First-principles data

Fm-3m Au(100) on Pm-3m KMgH3(100) | r2SCAN+rVV10 | shortest film–substrate distance 1.72 Å
trigonal Rb2PtC2 (10-10)/rhombohedral Al2O3 (11-23) stack, lattice match 2 | r2SCAN+rVV10 with HSE06 band edges | valence band step from Al2O3 to Rb2PtC2 2.57 eV | conduction band step from Al2O3 to Rb2PtC2 -4.14 eV
film of cubic LaMg (110) on cubic ZnS (110) | r2SCAN+rVV10 (remark: this method failed a lab check: work of separation) | separation work 1.86 J m-2
film of tetragonal LaOBr (001) on rhombohedral KYS2 (0001), lattice match 2 | r2SCAN+rVV10 | separation work 0.161 J m-2 | shortest film–substrate distance 3.42 Å | interfacial dipole shift 0.916 eV
Pm-3m ZrRu(111) on R-3m KErS2(0001) | r2SCAN+rVV10 (remark: this method failed a lab check: work of separation) | separation work 0.360 J m-2
tetragonal Cu2CdGeTe4 (001)/tetragonal ZnAl2Te4 (100) stack | r2SCAN+rVV10 with HSE06 band edges | valence band step from ZnAl2Te4 to Cu2CdGeTe4 1.79 eV | conduction band step from ZnAl2Te4 to Cu2CdGeTe4 0.117 eV
cubic MgSe2 (110)/cubic HfO2 (110) stack | r2SCAN+rVV10 with HSE06 band edges | valence band step from HfO2 to MgSe2 2.09 eV | conduction band step from HfO2 to MgSe2 -0.680 eV
film of orthorhombic YSi (010) on cubic TiN (100), lattice match 2 | r2SCAN+rVV10 | separation work 1.40 J m-2 | shortest film–substrate distance 2.34 Å | contact potential difference Φ(YSi) − Φ(TiN) -0.358 eV